Task: estimate the r2SCAN+rVV10 result for the ligand transfer F* + SnCl4 → Cl* + SnFCl3, which hands Cl to the added Zr atom (originally bonded to 6 F) on β-ZrF₄(100) plus one ZrF₄ formula unit (1.54 nm² slab cell) (remark: this method missed its lab check on barriers; a higher saddle may lie on the way; the saddle may be that of another motion).
Answer: barrier height measured from the adsorbed state 0.35 eV, ΔETS (relative to the separated reactants) -0.59 eV, reverse activation barrier relative to the adsorbed products 0.05 eV and Ea,overall (largest rise from any state to a later one, incl. desorption) 1.54 eV

Q: What does r2SCAN+rVV10 give for the reaction O-Co(C5H5)* + N2H4 → O-Co(NHNH2)* + CpH (co-reactant's ligand exchange; following O-H* + CoCp2 → O-Co(C5H5)* + CpH; the grafted Co is bonded to one O and one OH of the surface) on α-cristobalite SiO2(101) with 4.9 single silanols per nm² (1.63 nm² cell) (remark: this method missed its lab check on barriers; a lower path may exist; a spin crossing wasn't calculated; the reference surface isn't in its lowest form)?
A: The ΔE‡ (from the adsorbed state) is 1.54 eV and the Ea,rev (from adsorbed products) is 0.63 eV.

Task: estimate the r2SCAN+rVV10 result for the reaction Si2H6 → SiH3* + SiH3* (dissociative adsorption) on bare Ta(110) (1.23 nm² cell) (remark: this method missed its lab check on barriers; no saddle was found).
Answer: energy barrier measured from the start of the path 0.00 eV

Q: What does HSE06-D3(BJ)//r2SCAN+rVV10 with a ωB97M-V cluster correction give for the etch step (*Si)3Si(CH3) + HF(g) + HF(g) → (*Si)3SiF + CH4(g) + HF(g) (HF replacing CH3, with a second HF as the proton's relay) on silicon (111) with a full monolayer of CH₃, one on each top-layer atom (A_cell = 1.15 nm²) (remark: r2SCAN+rVV10 missed its lab check on barriers; a lower path may exist)?
A: The barrier height ΔE‡ above the adsorbed pre-reaction complex is 2.35 eV, the ΔETS vs. isolated reactants is 1.91 eV and the Ea,rev (from adsorbed products) is 3.70 eV.

Task: estimate the RPBE//r2SCAN+rVV10 result for the etch step (*Ge)GeF3 + HF(g) + HF(g) → *GeH + GeF4(g) + HF(g) (HF breaking the last Ge-Ge back bond, with a second HF as the proton's relay; once the site has reacted with 2 HF) on Ge(111) with a single hydrogen atom chemisorbed on each first-layer germanium atom (A_cell = 1.25 nm²) (remark: r2SCAN+rVV10 missed its lab check on barriers; other bonds change too).
Answer: barrier height ΔE‡ above the adsorbed pre-reaction complex 2.44 eV and ΔETS vs. isolated reactants 2.13 eV

Q: What does RPBE//r2SCAN+rVV10 give for the reaction AsH3(g) → AsH2* + H* (dissociative adsorption; AsH2 goes to the In atom and H to the P atom) at two bonded surface atoms (bare In and bare P) on clean InP(111)A-(2×2) surface (in-plane supercell area 1.80 nm²) (remark: r2SCAN+rVV10 missed its lab check on barriers)?
A: The ΔE‡ (from the adsorbed state) is 0.91 eV, the energy of the transition state above the separated reactants is 0.93 eV and the reverse barrier is 1.38 eV.

Q: What does HSE06-D3(BJ)//r2SCAN+rVV10 with a ωB97M-V cluster correction give for the etch step (*Si)SiCl3 + HCl(g) → *SiH + SiCl4(g) (HCl breaking the last Si-Si back bond; once the site has reacted with 2 HCl) on (100)-oriented Si₀.₅Ge₀.₅ with a 2×1 surface whose dimer atoms each carry one Cl (1.22 nm² cell, at the silicon atom that initially has bonds of 2.04, 2.04 and 2.04 Å to chlorine and 2.38 Å to silicon and loses the 2.38 Å bond) (remark: r2SCAN+rVV10 missed its lab check on barriers; a higher saddle may lie on the way; a lower path may exist; includes the strain of a crowded layer; one random arrangement of the alloy)?
A: The barrier height ΔE‡ above the adsorbed pre-reaction complex is 2.20 eV, the ΔETS vs. isolated reactants is 2.03 eV and the effective activation energy Ea,eff (largest rise from any state to any subsequent state, desorption included) is 2.20 eV.

Task: estimate the HSE06-D3(BJ)//r2SCAN+rVV10 result for the reaction N-H* + Al(OMe)3 → N-Al(OMe)2* + MeOH (first ligand exchange) on (0001) surface of β-Si₃N₄ covered with NH₂ (6.0 nm⁻²) and NH (6.0 nm⁻²) (A_cell = 1.50 nm²) (remark: r2SCAN+rVV10 missed its lab check on barriers; a higher saddle may lie on the way; a lower path may exist).
Answer: intrinsic activation energy (adsorbed state to transition state) 1.56 eV, ΔETS (vs. separated reactants) -0.60 eV and activation barrier for the reverse reaction, starting from the adsorbed products 0.73 eV

Q: What does r2SCAN+rVV10 give for the etch step *ReF4 + *F → ReF5(g) (the Re is an adatom, and takes F from the terrace) on (0001) surface of rhenium carrying 8.6 F per nm² on the terrace (1.05 nm² slab cell) (remark: not checked against measurements; the reference surface relaxed to a lower form; the surface rearranged as it relaxed)?
A: The activation energy is 0.62 eV and the reverse activation barrier relative to the adsorbed products is 0.54 eV.

Task: estimate the PBE0-D3(BJ) on r2SCAN+rVV10 geometries result for the reaction Si-N + CH3OH → Si-OCH3 + H-N of one molecule with one Si-N bond in amorphous SiOCN (hydrogen content 11 at.%, cell composition Si₄₀O₄₀N₁₈C₁₀H₁₄) (at the bond with the most stable TS found) (remark: barely checked against measurements; the glass is a bond-switching model; probably about 0.2 eV too low, to judge by coupled cluster on molecules; the attacked bond doesn't fully break).
Answer: activation barrier ΔE‡ referenced to the molecule's most stable precursor state at the bond 0.90 eV

Q: What does r2SCAN+rVV10 give for the etch step *TiF2 + HF(g) → *TiF2-F + H (on 1 F) (HF splitting its H-F bond; once the site has reacted with 2 HF) on unmodified anatase TiO₂(001) (1.28 nm² slab cell) (remark: not checked against measurements; a barrierless path may exist; a higher saddle may lie on the way; a lower path may exist; the saddle may be that of another motion; the surface is metastable, as it has a lower form)?
A: The barrier height measured from the adsorbed state is 1.40 eV and the ΔETS (relative to the separated reactants) is 0.56 eV.

Task: estimate the r2SCAN+rVV10 result for the etch step F2(g) → 2 F (each on 2 Zr), with the surface's Zr-O and O-O formed, and Zr-O parted (F2 breaking its F-F bond) on clean monoclinic ZrO₂(001) surface (1.07 nm² slab cell) (remark: not checked against measurements; no saddle was found; the surface is metastable, as it has a lower form).
Answer: energy barrier from the start of the reaction path 0.00 eV

Task: estimate the HSE06-D3(BJ)//r2SCAN+rVV10 result for the ligand transfer F* + Ga(NMe2)3 → NMe2* + GaF(NMe2)2, which hands NMe2 to the added Al atom (originally bonded to 5 F) on α-AlF3(01-12) with one added AlF3 unit (1.92 nm² cell) (remark: r2SCAN+rVV10 missed its lab check on barriers; a higher saddle may lie on the way; the saddle may be that of another motion).
Answer: barrier height measured from the adsorbed state 1.51 eV, ΔETS (relative to the separated reactants) -0.60 eV and reverse activation barrier relative to the adsorbed products 1.55 eV

Task: estimate the HSE06-D3(BJ)//r2SCAN+rVV10 result for the reaction WF6 → WF5* + F* (dissociative adsorption) on bare GaN(10-10) (0.99 nm² cell) (remark: r2SCAN+rVV10 missed its lab check on barriers; a higher saddle may lie on the way; the saddle covers only a later part of the step).
Answer: ΔE‡ (from the adsorbed state) 0.16 eV and energy of the transition state above the separated reactants -2.40 eV

Task: estimate the ωB97M-V//r2SCAN+rVV10 result for the ligand transfer F* + Al(CH3)3 → CH3* + AlF(CH3)2, which hands CH3 to a top Hf atom (originally bonded to 5 F and 3 O; already with 1 CH3 in place of as many F) on fluorinated (1̄11) surface of monoclinic HfO₂ with 18.3 F atoms per nm² (1.31 nm² slab cell) (remark: r2SCAN+rVV10 missed its lab check on barriers; a higher saddle may lie on the way; a surface atom is also pulled from its site; the starting surface has a lower form; the surface is metastable, as it has a lower form).
Answer: barrier height measured from the adsorbed state 0.90 eV, ΔETS (relative to the separated reactants) 0.08 eV and reverse activation barrier relative to the adsorbed products 1.52 eV

Q: What does RPBE//r2SCAN+rVV10 give for the reaction SiH4(g) → SiH3* + H* (dissociative adsorption; SiH3 goes to the As atom and H to the In atom) at a threefold atom at the trench's edge and the dimer atom that it bears (bare In and bare As) on clean InAs(001) with the β2(2×4) reconstruction (in-plane supercell area 2.96 nm²) (remark: r2SCAN+rVV10 missed its lab check on barriers)?
A: The ΔE‡ (from the adsorbed state) is 1.07 eV, the energy of the transition state above the separated reactants is 1.28 eV, the reverse barrier is 1.19 eV and the maximum uphill energy along the reaction pathway, from any state to any later one is 1.28 eV.

Q: What does HSE06-D3(BJ)//r2SCAN+rVV10 give for the ligand transfer O* + SOCl2 → O-SOCl* + Cl*, which hands Cl to a top Sc atom (originally bonded to 5 O) on bare bixbyite Sc2O3(111) (1.67 nm² cell) (remark: not checked against measurements; the ligand ends on another atom)?
A: The barrier height measured from the adsorbed state is 0.56 eV, the ΔETS (relative to the separated reactants) is -0.54 eV and the reverse barrier is 2.85 eV.

Q: What does RPBE//r2SCAN+rVV10 give for the ligand transfer F* + HI → I* + HF, which hands I to a top Al atom (originally bonded to 4 F and 2 O) on amorphous AlOF (a-AlOF) (1.39 nm² slab cell) (remark: r2SCAN+rVV10 missed its lab check on barriers; a higher saddle may lie on the way; a lower path may exist; one site of one small amorphous model; the barrier may be largely the molecule's release from another site; the starting site has a lower form)?
A: The barrier height measured from the adsorbed state is 1.04 eV, the ΔETS (relative to the separated reactants) is 0.98 eV, the reverse activation barrier relative to the adsorbed products is 0.01 eV and the Ea,overall (largest rise from any state to a later one, incl. desorption) is 1.04 eV.

Task: estimate the r2SCAN+rVV10 result for the reaction Si-H + CH3OH → Si-OCH3 + H2 of one molecule with one Si-H bond in hydrogenated amorphous silicon, with 10% H (modelled as H12Si108) (mean over 3 typical bonds) (remark: barely checked against measurements; a learned potential made the glass; probably about 0.2 eV too low, to judge by coupled cluster on molecules).
Answer: activation barrier ΔE‡ referenced to the molecule's most stable precursor state at the bond 2.36 eV

Q: What does ωB97M-V//r2SCAN+rVV10 give for the reaction GaCl(g) + NH2* → NH(GaHCl)* (insertion in a surface bond) at a surface Al atom on H-passivated AlN(0001), except at the reaction site (θ(H) = 3/4, H adsorbed on a neighbouring Al atom, in-plane cell area 1.00 nm²) (remark: not checked against measurements; a lower path may exist; the surface rearranged as it relaxed)?
A: The ΔE‡ (from the adsorbed state) is 2.84 eV and the energy of the transition state above the separated reactants is 0.67 eV.

Q: What does r2SCAN+rVV10 give for the reaction Pb (adatom) + Si (top layer) → Pb (top layer) + Si (adatom) (an adatom's exchange into the top layer) on adsorbate-free Si₀.₇₅Ge₀.₂₅(001)-(2×1) with its in-plane lattice constrained to that of Si (−1.0%) (in-plane supercell area 2.36 nm²) (remark: not checked against measurements; a structure isn't fully relaxed; one random arrangement of the alloy)?
A: The activation energy is 1.37 eV and the reverse barrier is 1.02 eV.

Q: What does RPBE//r2SCAN+rVV10 give for the reaction O-H* + WF6 → O-WF5* + HF (first ligand exchange) on α-Al₂O₃(0001), hydroxylated, 15.3 bridging OH groups/nm² (in-plane supercell area 1.37 nm²) (remark: r2SCAN+rVV10 missed its lab check on barriers)?
A: The Ea,fwd, largest local-minimum-to-saddle rise is 0.20 eV and the reverse reaction barrier, largest minimum-to-saddle-point rise is 1.03 eV.

Task: estimate the HSE06-D3(BJ)//r2SCAN+rVV10 result for the reaction Al(CH3)3(g) + H* → Al(CH3)2* + CH4(g) (exchange with a surface group; the two bonds swap partners) at a surface Si atom on 4H-SiC(112̄0) with an adlayer of H (A_cell = 1.07 nm²) (remark: not checked against measurements).
Answer: intrinsic activation energy (adsorbed state to transition state) 1.66 eV, ΔETS (vs. separated reactants) 0.89 eV, activation barrier for the reverse reaction, starting from the adsorbed products 1.47 eV and overall ΔE‡ including the desorption step (greatest rise from any state to any that follows it) 1.66 eV

Task: estimate the rev-vdW-DF2//r2SCAN+rVV10 result for the reaction PH2C(CH3)3(g) → PHC(CH3)3* + H* (dissociative adsorption; PHC(CH3)3 goes to the Al atom and H to the Sb atom) at two bonded surface atoms (bare Al and bare Sb) on unpassivated clean AlSb(110) surface (in-plane supercell area 1.61 nm²) (remark: r2SCAN+rVV10 missed its lab check on barriers).
Answer: ΔE‡ (from the adsorbed state) 1.48 eV, energy of the transition state above the separated reactants 0.28 eV and reverse barrier 0.60 eV

Task: estimate the rev-vdW-DF2//r2SCAN+rVV10 result for the etch step *Zr + *NH2 + HCl(g) → *Zr-Cl + NH3(g) (HCl turning NH2 into NH3; once the site has reacted with 2 HCl) on bare ZrN(100) (1.36 nm² cell) (remark: not checked against measurements; a barrierless path may exist; a higher saddle may lie on the way; the saddle covers only a later part of the step).
Answer: barrier height measured from the adsorbed state 0.38 eV and ΔETS (relative to the separated reactants) -0.41 eV

Task: estimate the HSE06-D3(BJ)//r2SCAN+rVV10 result for the reaction CH3* + H* → CH4(g) (recombinative desorption) at the two atoms of one dimer (Ga-CH3 and As-H) on otherwise clean GaAs(001) with the α variant of the centred 4×4 reconstruction (dimer in the middle position of its block, in-plane cell area 1.28 nm²) (remark: r2SCAN+rVV10 missed its lab check on barriers; the surface rearranged as it relaxed).
Answer: activation energy 1.58 eV and Ea,rev (from adsorbed products) 1.95 eV

Q: What does RPBE//r2SCAN+rVV10 give for the reaction Cl* + H* → HCl(g) (recombinative desorption) at neighbouring atoms of two dimers in one row (Ge-Cl and Ge-H) on otherwise adsorbate-free Ge₀.₈₇₅Sn₀.₁₂₅(001) 2×1 surface, epitaxially strained to Ge (−1.9%) (in-plane supercell area 2.56 nm²) (remark: r2SCAN+rVV10 missed its lab check on barriers; a state with two lone dangling bonds may have a lower, spin-polarized form; one random arrangement of the alloy; the saddle may be that of another motion)?
A: The activation energy is 1.21 eV and the Ea,overall incl. desorption (largest energy increase from any state to a later one) is 1.21 eV.

Q: What does rev-vdW-DF2//r2SCAN+rVV10 give for the reaction O-H* + O-Ta(NMe2)4* → (O)2Ta(NMe2)3* + HNMe2 (later ligand exchange; following O-H* + Ta(NMe2)5 → O-Ta(NMe2)4* + HNMe2; the grafted Ta is bonded to one O and one OH of the surface) on amorphous Ta₂O₅ with 4.7×10¹⁴ OH/cm² (in-plane supercell area 1.27 nm²) (remark: r2SCAN+rVV10 missed its lab check on barriers; one patch of a glass that a learned potential made)?
A: The energy barrier measured from the start of the path is 0.00 eV, the Ea,rev (from adsorbed products) is 0.86 eV and the Ea,overall incl. desorption (largest energy increase from any state to a later one) is 0.93 eV.

Q: What does HSE06-D3(BJ)//r2SCAN+rVV10 give for the reaction O-ZnMe* + H2O → O-Zn(OH)* + CH4 (co-reactant's ligand exchange; following O-H* + ZnMe2 → O-ZnMe* + CH4; the grafted Zn is bonded to one O and one OH of the surface) on hydroxylated wurtzite ZnO(0001) with 5.6 bridging OH/nm² (in-plane supercell area 1.08 nm²) (remark: r2SCAN+rVV10 missed its lab check on barriers; a lower path may exist; the barrier may be largely the molecule's release from another site; the polar slab has an unscreened field)?
A: The ΔE‡ (from the adsorbed state) is 1.39 eV, the energy of the transition state above the separated reactants is 0.24 eV and the Ea,rev (from adsorbed products) is 1.15 eV.

Q: What does r2SCAN+rVV10 give for the etch step CF4(g) → CF3 (near the surface, with no covalent bond to it) + F (on 1 Ga) (CF4 breaking its C-F bond) on GaP(110) at zero adsorbate coverage (1.25 nm² slab cell) (remark: not checked against measurements; a spin crossing wasn't calculated)?
A: The barrier height measured from the adsorbed state is 2.03 eV, the ΔETS (relative to the separated reactants) is 1.80 eV and the effective activation energy Ea,eff (largest uphill climb from any state to a later one) is 2.03 eV.

Q: What does rev-vdW-DF2//r2SCAN+rVV10 give for the reaction TiCl4 → TiCl3* + Cl* (dissociative adsorption) on clean Au(111) (in-plane supercell area 1.16 nm²) (remark: r2SCAN+rVV10 missed its lab check on barriers)?
A: The ΔE‡ (from the adsorbed state) is 0.70 eV, the energy of the transition state above the separated reactants is 0.23 eV, the reverse barrier is 0.13 eV and the maximum uphill energy along the reaction pathway, from any state to any later one is 0.70 eV.

Q: What does HSE06-D3(BJ)//r2SCAN+rVV10 give for the ligand transfer F* + BF2Cl → Cl* + BF3, which hands Cl to a top La atom (originally bonded to 9 F) on (0001) LaF₃ (1.33 nm² slab cell) (remark: r2SCAN+rVV10 missed its lab check on barriers; a higher saddle may lie on the way; a lower path may exist)?
A: The barrier height measured from the adsorbed state is 0.28 eV, the ΔETS (relative to the separated reactants) is -1.07 eV and the reverse activation barrier relative to the adsorbed products is 0.21 eV.